compound & space group & functional & rigidity modulus [GPa] & elastic modulus [GPa] \\
\hline
trigonal GeSb$_4$Te$_7$ & - & r2SCAN+D4 & 21 & 52 \\
Mn$_2$GaO$_6$ & Pnma, No. 62 & DFT-r2SCAN & 64 & 162 \\